DFT results

Formula	Space group	System	Theory	Remark	Total magnetization of the cell [Bohr magnetons]
orthorhombic RbKZnGe	Amm2	neutral $\mathrm{V_{Ge}}$ (site 1 of 2), 32-atom supercell	AM05	doubtful	0.000